Simulation summary

Crystal & Symmetry & Method & Result \\
\hline
Cu$_{3}$Ni$_{2}$Pt & R$\bar{3}$m & EAM (force field) & Hill-averaged shear modulus G$_{H}$ 62.06 GPa; polycrystalline Young's modulus (Hill) 166.0 GPa; single-crystal elastic constant C11 270.4 GPa; single-crystal elastic constant C12 145.0 GPa; single-crystal elastic constant C13 101.5 GPa; single-crystal elastic constant C33 293.1 GPa \\
CuPdSr$_{3}$ & P2$_{1}$/m & SevenNet-0 (machine-learned potential) & Hill-averaged shear modulus G$_{H}$ 9.91 GPa; polycrystalline Young's modulus (Hill) 25.82 GPa; Poisson's ratio (Hill) 0.303; speed of sound (longitudinal, polycrystalline) 2.888 km s⁻¹; transverse sound velocity v$_{t}$ of the polycrystalline aggregate 1.535 km s⁻¹; Debye temperature from elastic constants 157.3 K \\
AuPt$_{2}$Zn & C2/c & PET-OMAD-S (machine-learned potential) & Hill-averaged shear modulus G$_{H}$ 37.97 GPa; polycrystalline Young's modulus (Hill) 107.1 GPa; maximum zone-centre vibrational frequency of the computational cell 179.2 cm-1; mixing enthalpy with respect to Pmmn PtZn and Pmmn PtAu -7.782 meV per atom; Poisson's ratio (Hill) 0.411; speed of sound (longitudinal, polycrystalline) 3.736 km s⁻¹ \\
Ni$_{4}$Pd$_{4}$Pt & I4/mmm & PET-OMat-S (machine-learned potential) & Hill-averaged shear modulus G$_{H}$ 62.99 GPa; polycrystalline Young's modulus (Hill) 169.4 GPa; single-crystal elastic constant C11 278.1 GPa; single-crystal elastic constant C12 116.6 GPa; single-crystal elastic constant C13 158.3 GPa; single-crystal elastic constant C33 216.6 GPa \\